## LaPS (space group #62), Si_P defect, 1 in 8
PBEsol results
remark: doubtful
M_tot per cell: 0.250 μB
highest spin moment of any atom: 0.044 μB

## LaPt2Ge(100) (space group #63), 10.2 Å film
HSE06 results
electronic density of states near the Fermi level (within about 0.2 eV): 0.427 states/eV per atom

## M-type LuTaO4 (space group C2/c), Zn substituting for Ta, 1 in 4
PBEsol results
theoretical width of the largest electronic gap close to EF: 3.638 eV
theoretical energy gap between occupied and unoccupied states: 0.000 eV

## AgTlGeF6 (space group F-43m)
HSE06@PBE results
theoretical width of the largest electronic gap close to EF: 5.225 eV
theoretical energy gap between occupied and unoccupied states: 5.225 eV

## ordered In0.625Ga0.375P (space group #8), V_In[0] defect (site 3 of 5), 32-atom cell, from the pure elements
r2SCAN results
formation enthalpy: 4.52 eV

## HfPo(11-20) (space group #194), 5.6 Å film
r2SCAN+SOC results
remark: doubtful: it includes the strain energy of another functional's geometry
surface formation energy: 0.59 J/m2

## Sc3AsS2 (space group #164)
PET-MAD-S 1.6 (machine-learned potential) results
volume per atom: 18.6 Å3/atom

## L12 NbRh3(111), 6.7 Å film
r2SCAN results
surface formation energy: 2.57 J/m2

## FrGaP(100) (space group #71), 7.7 Å film
PBEsol results
remark: doubtful: the gap is so narrow that the bands may be crossed or inverted
theoretical bandgap: 0.08 eV

## MgZrN2 (space group Pnma), (001) surface, 11.1 Å film
optB86b-vdW results
VBM depth below vacuum: 3.82 eV

## CoPtSe4 (space group #10), freestanding sheet, 2 layers
LDA (VWN) results
electronic density of states near the Fermi level (within about 0.2 eV): 0.689 states/eV per atom

## Ga2AlP3 (space group #8), V_Ga[0] defect (site 4 of 4), 36-atom cell
SOGGA results
remark: doubtful: the moment doesn't fit the electron count, so bands are partly filled on this k-mesh
M_tot per cell: 1.332 μB
highest spin moment of any atom: 0.196 μB

## SrSc2FeO6 (space group R-3), Co substituting for Fe, 1 in 4
r2SCAN results
electronic density of states near the Fermi level (within about 0.4 eV): 0.155 states/eV per atom
spin polarization around the Fermi energy: 63.68 %
M_tot per cell: 15 μB
highest spin moment of any atom: 3.074 μB

## Y6FeSn2 (space group P-62m), (10-10) surface, 13.9 Å film
vdW-DF2 results
vacuum work function: 2.81 eV

## Ca2ZnO3 (space group #36)
rigid-ion Morse (force field) results
remark: without LO-TO splitting
highest-frequency Γ mode without LO–TO splitting: 605 cm^-1

## LuCuAs2 (space group #129)
r2SCAN results
lattice constant a: 3.831 Å
c lattice constant: 9.751 Å

## Ba3Mg4Zn4 (space group #121), La_Ba defect, 1 in 9
r2SCAN results
electronic density of states near the Fermi level (within about 0.4 eV): 0.770 states/eV per atom

## Sc5SiS5 (space group #12), S_Si[0] defect, 44-atom cell
HSE06 results
electronic density of states near the Fermi level (within about 0.4 eV): 0.226 states/eV per atom

## Rh5Cu (space group P4/mmm), (110) surface, 7.6 Å film
r2SCAN results
surface formation energy: 2.55 J/m2

## NiAu3(110) (space group #123), 6.1 Å film
HSE03 results
remark: doubtful
electronic density of states near the Fermi level (within about 0.2 eV): 0.457 states/eV per atom

## SbSe11Cl6 (space group #1), middle pair
rMS-RPBEl results
theoretical energy gap between occupied and unoccupied states: 0.000 eV

## TiTaMo3 (space group Fmm2)
PET-MAD-S 1.6 (machine-learned potential) results
GH: 64.45 GPa
isotropic Young's modulus in the Voigt–Reuss–Hill (VRH) scheme: 171.1 GPa
ν_VRH: 0.327
aggregate compressional wave velocity VP: 4.869 km/s
isotropic aggregate VS: 2.468 km/s
elastic Debye temperature θD: 325.4 K

## MoCoNi2Si5 (space group #119), Ti_Mo defect, 1 in 5
r2SCAN+SOC results
electronic density of states near the Fermi level (within about 0.4 eV): 0.373 states/eV per atom

## VMo4Sn (space group Cmmm)
AM05 results
remark: doubtful: it includes the strain energy of another functional's geometry
enthalpy of mixing ΔH_mix from the Cmmm end members Mo5Sn and V5Sn: -27.97 meV per atom